Computed values

Within HSE06 hybrid DFT, the (110) facet of monoclinic Nb2Mo2CN3 (P2/m) (7.6 Å film) (remark: doubtful: it includes the strain energy of another functional's geometry) is found to have a specific surface energy of 2.55 J/m2.